Computed values

Within DFT-r2SCAN, orthorhombic Y3InO6 [No. 36] is found to have a root-mean-square displacement of oxygen atoms along a at 298 K of 0.084 angstrom, an rms vibrational amplitude of O in the b direction at 298 K of 0.081 angstrom and a root-mean-square displacement of oxygen along the c axis at 298 K of 0.078 angstrom.
orthorhombic AgMgF3 [No. 62] was studied in DFT-r2SCAN, where its root-mean-square displacement of silver atoms along a at 298 K equals 0.126 angstrom, its rms vibrational amplitude of Ag in the b direction at 298 K equals 0.121 angstrom, its root-mean-square displacement of silver along the c axis at 298 K equals 0.110 angstrom, its root-mean-square displacement of magnesium atoms along a at 298 K equals 0.082 angstrom, its rms vibrational amplitude of Mg in the b direction at 298 K equals 0.081 angstrom and its root-mean-square displacement of magnesium along the c axis at 298 K equals 0.081 angstrom.
Within DFT-r2SCAN, tetragonal K3PdH5 [No. 127] is found to have a root-mean-square displacement of potassium along the c axis at 298 K of 0.171 angstrom, a root-mean-square displacement of potassium perpendicular to the c axis at 298 K of 0.172 angstrom, a root-mean-square displacement of palladium along the c axis at 298 K of 0.126 angstrom, a root-mean-square displacement of palladium perpendicular to the c axis at 298 K of 0.136 angstrom, a root-mean-square displacement of hydrogen along the c axis at 298 K of 0.207 angstrom and a root-mean-square displacement of hydrogen perpendicular to the c axis at 298 K of 0.238 angstrom.
tetragonal Sr4Ti3IrO12 [No. 83] was studied in DFT-r2SCAN, where its root-mean-square displacement of strontium along the c axis at 298 K equals 0.081 angstrom, its root-mean-square displacement of strontium perpendicular to the c axis at 298 K equals 0.082 angstrom, its root-mean-square displacement of titanium along the c axis at 298 K equals 0.068 angstrom, its root-mean-square displacement of titanium perpendicular to the c axis at 298 K equals 0.058 angstrom, its root-mean-square displacement of iridium along the c axis at 298 K equals 0.044 angstrom and its root-mean-square displacement of iridium perpendicular to the c axis at 298 K equals 0.045 angstrom.
Within DFT-r2SCAN, orthorhombic Sc4As3Te [No. 65] is found to have a root-mean-square displacement of scandium atoms along a at 298 K of 0.086 angstrom, an rms vibrational amplitude of Sc in the b direction at 298 K of 0.086 angstrom, a root-mean-square displacement of scandium along the c axis at 298 K of 0.086 angstrom, a root-mean-square displacement of arsenic atoms along a at 298 K of 0.076 angstrom, an rms vibrational amplitude of As in the b direction at 298 K of 0.076 angstrom and a root-mean-square displacement of arsenic along the c axis at 298 K of 0.075 angstrom.
orthorhombic Ba2YScS5 [No. 36] was studied in r²SCAN+rVV10, where its root-mean-square displacement of barium atoms along a at 298 K equals 0.094 angstrom, its rms vibrational amplitude of Ba in the b direction at 298 K equals 0.092 angstrom, its root-mean-square displacement of barium along the c axis at 298 K equals 0.108 angstrom, its root-mean-square displacement of yttrium atoms along a at 298 K equals 0.085 angstrom, its rms vibrational amplitude of Y in the b direction at 298 K equals 0.082 angstrom and its root-mean-square displacement of yttrium along the c axis at 298 K equals 0.092 angstrom.
Within r²SCAN+rVV10, KNH2 [P21/m] is found to have a root-mean-square displacement of potassium atoms along a at 298 K of 0.149 angstrom, an rms vibrational amplitude of K in the b direction at 298 K of 0.151 angstrom, a root-mean-square displacement of potassium along the c axis at 298 K of 0.161 angstrom, a root-mean-square displacement of nitrogen atoms along a at 298 K of 0.165 angstrom, an rms vibrational amplitude of N in the b direction at 298 K of 0.152 angstrom and a root-mean-square displacement of nitrogen along the c axis at 298 K of 0.157 angstrom.
Within DFT-r2SCAN, tetragonal HfGa2 [No. 141] is found to have a root-mean-square displacement of hafnium along the c axis at 298 K of 0.064 angstrom, a root-mean-square displacement of hafnium perpendicular to the c axis at 298 K of 0.067 angstrom, a root-mean-square displacement of gallium along the c axis at 298 K of 0.084 angstrom and a root-mean-square displacement of gallium perpendicular to the c axis at 298 K of 0.083 angstrom.
Within r²SCAN+U, tetragonal FeV2O4 [No. 88] is found to have a root-mean-square displacement of iron along the c axis at 298 K of 0.071 angstrom, a root-mean-square displacement of iron perpendicular to the c axis at 298 K of 0.091 angstrom, a root-mean-square displacement of vanadium along the c axis at 298 K of 0.069 angstrom, a root-mean-square displacement of vanadium perpendicular to the c axis at 298 K of 0.065 angstrom, a root-mean-square displacement of oxygen along the c axis at 298 K of 0.075 angstrom and a root-mean-square displacement of oxygen perpendicular to the c axis at 298 K of 0.074 angstrom.
tetragonal Cu2InAlSe4 [No. 82] was studied in DFT-r2SCAN, where its root-mean-square displacement of selenium along the c axis at 298 K equals 0.101 angstrom and its root-mean-square displacement of selenium perpendicular to the c axis at 298 K equals 0.100 angstrom.
rhombohedral ZnNi4O8 [No. 166] was studied in r²SCAN+U, where its root-mean-square displacement of zinc along the c axis at 298 K equals 0.063 angstrom, its root-mean-square displacement of zinc perpendicular to the c axis at 298 K equals 0.096 angstrom, its root-mean-square displacement of nickel along the c axis at 298 K equals 0.072 angstrom, its root-mean-square displacement of nickel perpendicular to the c axis at 298 K equals 0.053 angstrom, its root-mean-square displacement of oxygen along the c axis at 298 K equals 0.076 angstrom and its root-mean-square displacement of oxygen perpendicular to the c axis at 298 K equals 0.067 angstrom.
hexagonal SmCo3Ga2 [No. 191] was studied in DFT-r2SCAN, where its root-mean-square displacement of samarium along the c axis at 298 K equals 0.099 angstrom, its root-mean-square displacement of samarium perpendicular to the c axis at 298 K equals 0.078 angstrom, its root-mean-square displacement of cobalt along the c axis at 298 K equals 0.071 angstrom, its root-mean-square displacement of cobalt perpendicular to the c axis at 298 K equals 0.084 angstrom, its root-mean-square displacement of gallium along the c axis at 298 K equals 0.075 angstrom and its root-mean-square displacement of gallium perpendicular to the c axis at 298 K equals 0.086 angstrom.
Within DFT-r2SCAN, Cu4CdZnSn2S8 [P-42m] is found to have a root-mean-square displacement of tin along the c axis at 298 K of 0.093 angstrom, a root-mean-square displacement of tin perpendicular to the c axis at 298 K of 0.094 angstrom, a root-mean-square displacement of sulfur along the c axis at 298 K of 0.098 angstrom and a root-mean-square displacement of sulfur perpendicular to the c axis at 298 K of 0.100 angstrom.
Within DFT-r2SCAN, triclinic Ba(AsF6)F [No. 2] is found to have a root-mean-square displacement of fluorine atoms along a at 298 K of 0.147 angstrom, an rms vibrational amplitude of F in the b direction at 298 K of 0.148 angstrom and a root-mean-square displacement of fluorine along the c axis at 298 K of 0.155 angstrom.
alpha-Zr2O(PO4)2 was studied in DFT-r2SCAN, where its root-mean-square displacement of zirconium atoms along a at 298 K equals 0.065 angstrom, its rms vibrational amplitude of Zr in the b direction at 298 K equals 0.065 angstrom, its root-mean-square displacement of zirconium along the c axis at 298 K equals 0.070 angstrom, its root-mean-square displacement of phosphorus atoms along a at 298 K equals 0.072 angstrom, its rms vibrational amplitude of P in the b direction at 298 K equals 0.064 angstrom and its root-mean-square displacement of phosphorus along the c axis at 298 K equals 0.069 angstrom.
Ca2AgF6 [P-1] was studied in DFT-r2SCAN, where its root-mean-square displacement of silver atoms along a at 298 K equals 0.092 angstrom, its rms vibrational amplitude of Ag in the b direction at 298 K equals 0.091 angstrom, its root-mean-square displacement of silver along the c axis at 298 K equals 0.079 angstrom, its root-mean-square displacement of calcium atoms along a at 298 K equals 0.088 angstrom, its rms vibrational amplitude of Ca in the b direction at 298 K equals 0.091 angstrom and its root-mean-square displacement of calcium along the c axis at 298 K equals 0.085 angstrom.